DFT results

- wurtzite aluminum nitride [P6$_3$mc, no. 186], Ge-on-Al substitution next to a Ge-on-Al substitution, net charge +1, electron spin 1/2, roughly Cs local symmetry: DD-PBE0 on HSE06 geometries (remark: this charge is never the stable one) total spin population on the Al atoms 0.10 electrons, total spin population on the Ge atoms 0.32 electrons, total spin population on the N atoms 0.58 electrons